compound & symmetry & system & method & remark & result \\
\hline
bixbyite In2O3 & Ia-3 & C on O's site, charge +2 & r2SCAN & such values missed their lab check, which had only other elements & initial-state ΔBE(In 3d) vs. defect-free crystal (single atom at r = 1.9 Å from defect center) 1.15 eV; initial-state ΔBE(In 3d) vs. defect-free crystal (single atom at r = 2.2 Å from defect center) 0.95 eV; initial-state ΔBE(In 3d) vs. defect-free crystal (single atom at r = 2.6 Å from defect center) 1.03 eV; initial-state ΔBE(In 3d) vs. defect-free crystal (single atom at r = 3.2 Å from defect center) 0.65 eV; initial-state ΔBE(In 3d) vs. defect-free crystal (single atom at r = 3.5 Å from defect center) 0.93 eV; initial-state ΔBE(In 3d) vs. defect-free crystal (single atom at r = 3.6 Å from defect center) 1.28 eV \\
tetragonal Al$_3$Nb & I4/mmm, no. 139 & point defect $\mathrm{Ru_{Al}}$, the 2b Al site, D022 structure & RPBE + defect scattering theory & not checked against measurements; only the initial slope, as a whole at.% may add far less & direction-averaged residual resistivity per atomic percent in the dilute limit 229 μΩ cm per at.% \\
α-cristobalite SiO$_2$(101) surface with 4.9 single silanols/nm² & - & etch step (*O)3Si(OH) + H2O(g) + NH3(g) → (*O)2Si(OH)2 + *OH + NH3(g) (H2O breaking the Si-O back bond, with NH3 as the proton's relay), 1.63 nm² cell & rev-vdW-DF2//r2SCAN+rVV10 & not checked against measurements; a better way to the gas may need less & desorption energy E$_{des}$ of the volatile product 0.68 eV \\
Cl adatom layer on the NiSi (010) facet with mixed nickel/silicon termination (axis convention b < a < c) & - & 1.16 nm² cell & RPBE//rev-vdW-DF2 & not checked against measurements; the surface itself rearranges; at best metastable in rev-vdW-DF2 & E$_f$ per adsorbate at 12.1 nm⁻² (average, referenced to Cl$_2$(g)) -0.85 eV \\
InGaZnO$_4$ quenched into the amorphous state at 270 K ps⁻¹ & - & O atom (bonded to 2 In, 1 Ga and 1 Zn; 3.44 Å from the defect) at interstitial H (charge -1; as a hydroxyl; nearest metals Ga at 2.4 Å, In at 2.6 Å, In at 2.6 Å, Zn at 3.0 Å and Ga at 3.2 Å) & LAK on r2SCAN geometries & such values missed their lab check; a learned potential made the glass; it may ionize in a larger cell; metals trap two of the electrons, and in HSE06 such forms are almost never as stable as charge +1; includes a lasting rearrangement of the glass & ¹⁷O quadrupolar coupling constant C_Q 2.90 MHz \\
polar orthorhombic ZrO$_2$ with Ti substituting for 6.25% of the cations & - & stress-free, one quasi-random Zr30Ti2O64 cell & r2SCAN+rVV10 & - & ⟨ε^S⟩, static relative permittivity 27.7; static k value along the long a-axis at fixed strain 22.9; ε$_{22}$^S (static) 29.9; static dielectric constant along the polar c axis at fixed strain 30.3 \\
cubic ZrN & Fm-3m, no. 225 & free-standing (100) slab, 0.23 nm thick,, 1 atomic layer, 300 K, current along [011] & PBEsol + non-self-consistent spin-orbit coupling on rescaled r2SCAN geometries & not checked against measurements; a slightly lower magnetic state may exist & ballistic-limit G/W (chemical potential shift Δμ = -0.2 eV) 3.52 G₀/nm; ballistic-limit G/W (chemical potential shift Δμ = -0.1 eV) 4.11 G₀/nm; ballistic-limit G/W (chemical potential shift Δμ = +0.1 eV) 5.02 G₀/nm; ballistic-limit G/W (chemical potential shift Δμ = +0.2 eV) 5.43 G₀/nm \\
the gas-phase reaction cyclo[C(CO)CHCHCHCH] → cyclo[CCHCHCHCH] + CO & - & - & PBE0-D3(BJ) & not checked against measurements & reaction enthalpy at 298 K 347.3 kJ/mol; ΔrS at 298 K, 1 bar 161 J/(mol K) \\
the reactant complex of the gas-phase abstraction WOCl4 + CH3 → WOCl3 + CH3Cl & - & doublet & PBE0-D3(BJ)//ωB97X-D3(BJ) & not checked against measurements; strong spin-orbit coupling is left out & enthalpy relative to the separated reactants at 298 K -22.0 kJ/mol \\
transfer of one CH$_3$CH(CH$_2$)CH$_3$ group from adsorbed Al(CH$_3$CH(CH$_2$)CH$_3$)2I to the Al-terminated γ-TiAl(110) surface (leaving adsorbed Al(CH$_3$CH(CH$_2$)CH$_3$)I) & - & - & harmonic transition-state theory on optB88-vdW//rev-vdW-DF2 & the same calculation in rev-vdW-DF2 missed its lab check on barriers & log₁₀ of the forward rate constant k$_f$ (s⁻¹) at 200 °C 12.4; log₁₀ of the forward rate constant k$_f$ (s⁻¹) at 300 °C 12.4; log₁₀ of the forward rate constant k$_f$ (s⁻¹) at 400 °C 12.4; log10 k$_b$ (s⁻¹ per site, unit coverages) at 300 °C 9.7; log10 of the reactive sticking coefficient at 300 °C 0.0 \\
the gas-phase dissociative ionization e⁻ + BF(NH2)2 → B(NH2)2⁺ + F + 2 e⁻ & - & - & B2GP-PLYP-D3(BJ)//ωB97X-D3(BJ) & not checked against measurements & reaction threshold energy from thermochemistry at 0 K 12.94 eV \\
CH$_2$OH/Ru(0001) with 1.3 EtCp nm⁻² preadsorbed & - & 1.59 nm² cell & optB88-vdW//rev-vdW-DF2 & the same calculation in rev-vdW-DF2 missed its lab check on clean surfaces; the clean surface's cell may differ in width & ΔΔE_ads vs. clean surface (positive = weaker binding) 0.07 eV \\
organosilicate glass (SiCOH) with two methyl groups to three Si (modelled as Si27C18O45H54) & - & reaction Si-CH3 + HCl → Si-Cl + CH4 of one molecule with one Si-CH3 bond, at one 1.85 Å bond picked for a low product, with the attacked Si bonded to 3 O and 1 C, and the leaving C to 3 H and 1 Si at angles of 111°, 111° and 111° to the bond & r2SCAN on r2SCAN+rVV10 geometries & the same calculation in r2SCAN+rVV10 missed its lab check on reaction energies; the glass is a bond-switching model & reaction energy ΔE (from the isolated molecule and bare glass, byproduct released as gas, negative if favorable) -1.15 eV \\
bare Si(100) slab with p(2×2) dimer buckling & - & surface Si atom (bonded to 3 Si, and to C of the adsorbate; 0.3 Å below the adsorbate-free surface's top heavy atom; one of 2 alike) beside intact adsorbed C2H4, coverage 0.85 per nm² & PBEsol ΔSCF on r2SCAN+rVV10 geometries & - & silicon 2p3/2 ionisation energy referred to the adsorbate-free surface's vacuum level after calibration against a single measured line 104.15 eV; Si 2p3/2 BE shift from the substrate signal -0.20 eV \\
bcc Mo(110) / one sheet of graphene / bcc Mo(110) junction & - & listed from the bottom up, matched at 6:8:6 surface cells, strained by up to 2.3%, each crystal's close-packed rows turned from the last one's by 7° then 7°, taking the sheet's zigzag rows & rev-vdW-DF2 & the same calculation in r2SCAN missed its lab check; an idealized interface; a layer is distorted or partly rebuilt & work of adhesion (between the graphene and the upper Mo) 1.32 J/m² \\
gas-phase reaction ZnMe(nBu) → ZnMe + nBu & - & - & PBE0-D3(BJ) & the same calculation in ωB97M-V missed its lab check & enthalpy of bond dissociation at 298 K 272.0 kJ/mol; molar reaction entropy Δ_rS_m at 298 K and 1 bar 162 J/(mol K) \\
anatase TiO$_2$:Te (1 Te_Ti per 8 f.u.) & - & stress-free, space group Cm, the ideal anatase cell's axes a ≤ b & PBEsol & not checked against measurements; functionals disagree on whether it's polar; the cell is polar, so this may be a frozen ferroelectric's response; includes local shifts around the defects & ionic polarisation (point-charge model, formal valences) 4.5 μC cm⁻² \\
rutile-type TiO$_2$ with 1 substitutional Y on the Ti sublattice and 1 interstitial H per 16-formula-unit cell & - & lowest arrangement found, stress-free, space group P1, the ideal rutile cell's axes a ≤ b & PBEsol on r2SCAN+rVV10 geometries & not checked against measurements; the rutile cell can't hold a distortion that may lower it & mean Born dynamical charge of oxygen in the a direction -2.96 e; mean Born effective charge Z*$_{bb}$ of O -2.99 e; average Born effective charge of O along the c axis -3.58 e; mean Born dynamical charge of hydrogen in the a direction 0.78 e; mean Born effective charge Z*$_{bb}$ of H 0.54 e; average Born effective charge of H along the c axis 0.44 e \\
amorphous HfO2 with 6.7 F per nm² & - & reaction Hf* + 4 F* + 2 C2H6(g) → Hf vacancy + HfF2(C2H5)2(g) + 2 HF(g) at a top Hf atom (originally bonded to 5 F and 1 O), 1.19 nm² cell & ωB97M-V//r2SCAN+rVV10 & r2SCAN+rVV10 missed its lab check on which materials etch; one patch of a glass that a learned potential made; the surface is metastable, as it has a lower form & overall reaction energy per removed atom 9.23 eV \\
F on Te's site in free-standing monolayer 2H-WTe2 & - & - & r2SCAN+rVV10 + spin-orbit coupling & such values missed their lab check & charge-state transition level (+1/0) referenced to the VBM 0.22 eV; charge-state transition level (+1/0) under the CBM 0.63 eV; charge-state transition energy E(+1/0) on the absolute vacuum scale -4.37 eV; charge-state transition level (0/-1) referenced to the VBM 0.79 eV; charge-state transition level (0/-1) under the CBM 0.07 eV; charge-state transition energy E(0/-1) on the absolute vacuum scale -3.80 eV \\
β-Si$_3$N$_4$ & P6$_3$/m, no. 176 & $\mathrm{H_{i}}$–$\mathrm{P_{Si}}$, net spin 0 μB at charge +2 and 1 μB at charge +1, in a metastable form at charge +1 & HSE06 & one charge is never the lowest (negative U); the pair isn't bound at some charges & offset ΔQ of the potential energy curve minima for charge states +2 and +1 2.16 amu^½ Å; max. atomic displacement, +2/+1 0.23 Å \\
tetragonal (P4mm) BaTiO$_3$(001) sandwiched between VO$_2$-terminated SrVO$_3$(001) electrodes under short-circuit conditions & - & 17 cation planes thick, ending in BaO, cubic perovskite SrVO3 strained to fit the film, abrupt single-domain model, planes counted from the interface that the polarization points away from & r2SCAN+rVV10 & not checked against measurements & mean net Bader charge on the cations of cation layer 1 1.57 e; mean net Bader charge on the cations of cation layer 2 2.29 e; mean net Bader charge on the cations of cation layer 3 1.56 e; mean net Bader charge on the cations of cation layer 4 2.30 e; mean net Bader charge on the cations of cation layer 5 1.56 e; mean net Bader charge on the cations of cation layer 6 2.30 e \\
gas-phase dissociative ionization e⁻ + SnMe3(acac) → SnMe2(acac)⁺ + CH3 + 2 e⁻ & - & acac: acetylacetonato & B2GP-PLYP-D3(BJ)//ωB97X-D3(BJ) & not checked against measurements & reaction threshold energy from thermochemistry at 0 K 7.63 eV \\
2H-MoS$_2$:Ta (P63/mmc, 12.5% Mo-site substitution, [Ta] = 2.3×10²¹ cm⁻³) & - & bulk layered crystal, periodic array of neutral dopants, at the undoped r2SCAN+rVV10 lattice, no spin-orbit coupling & r2SCAN on r2SCAN+rVV10 geometries & the same calculation in HSE06 missed its lab check & calculated change in E$_g$ with doping (host-like valence edge to host-like conduction edge) -0.130 eV \\
polar orthorhombic (Pca21) ZrO2 with Y on 12.5% of the cation sites and compensating vacancies on 3.12% of the O sites & - & (001) film at +2% biaxial strain, one quasi-random Zr28Y4O62 cell & r2SCAN+rVV10 & a more distorted form of the stress-free polar phase is lower & Bader charge of Y (average) 2.26 e; Bader charge of Zr (average) 2.68 e; Bader charge of O (average) -1.36 e \\
gaseous In(vinyl)2 & - & name: divinylindium & ωB97M-V//ωB97X-D3(BJ) & - & In 5p weight in the excess-electron MO of the relaxed anion 36 %; In 5s weight in the excess-electron MO of the relaxed anion 34 %; C 2p weight in the excess-electron MO of the relaxed anion 15 %; H 1s weight in the excess-electron MO of the relaxed anion 5 %; C 2s weight in the excess-electron MO of the relaxed anion 5 %; share of the attached electron's orbital in the relaxed anion not accounted for by the isolated atoms' occupied shells 4 % \\
EtI adsorbed on Mo(110), with half a layer of O in threefold hollows (2×1) & - & coverage 0.89 per nm², intact & rev-vdW-DF2 & not checked against measurements & adsorption energy E$_{ads}$ (negative = exothermic) -0.88 eV \\
OH⁻-mediated Mo–O bond scission in the MoO$_3$ model cluster MoO$_2$(OH)-OMoO$_2$OH in water & - & 3 further explicit waters, etchant at 1 mol/L, hydrolysis & r2SCAN-D4/SMD//B3LYP-D4 & this method missed its lab check; the metal has fewer neighbors than in many solids, so may react far more easily than its film; the metal may hold too few waters; ωB97M-V's barriers on metals are below measured ones; forms with a further bridge, which can be much lower, were left out & Gibbs free energy barrier at 25 °C (largest rise from the reactants or any preceding minimum) 31.6 kJ/mol; base-10 logarithm of the per-bond Eyring rate in s⁻¹ at 25 °C and an etchant concentration of 1 mol L⁻¹ 7.3 \\
product complex of the gas-phase ligand exchange MoCp2Cl2 + AlH3 → MoHCp2Cl + AlH2Cl & - & singlet & ωB97M-V//ωB97X-D3(BJ) & not checked against measurements & enthalpy relative to the separated reactants at 298 K -238.3 kJ/mol \\
gaseous ZrF4(NMe3)⁻ & - & doublet, anion of: tetrafluoro(trimethylamine)zirconium & ωB97X-D3(BJ) & the ion is at best metastable & max. bond angle F-Zr-N 155 degrees \\
2H-WSe2 & P63/mmc & B on W's site & r2SCAN+rVV10 with HSE06 band edges & this method missed its lab check on levels & zero-phonon line for electron capture in charge state 0 0.88 eV; Franck–Condon relaxation energy on electron trapping by the 0 charge state 0.09 eV; avg. phonon energy (e⁻ capture at q = 0) 19 meV; HR factor S, lower limit (e⁻ capture, charge state 0) 4.9; classical energy barrier to non-radiative electron capture by the defect in charge state 0 1.63 eV; emission linewidth at 300 K for electron capture by the 0 charge state 0.17 eV \\
wurtzite AlN with B on 8.33% of the cation sites & - & (0001) film at -3% biaxial strain, one quasi-random Al44B4N48 cell, uniform polarization reversal through the layered hexagonal structure & r2SCAN & - & P$_{sp}$ (half the switching charge along c) 152.8 μC cm⁻² \\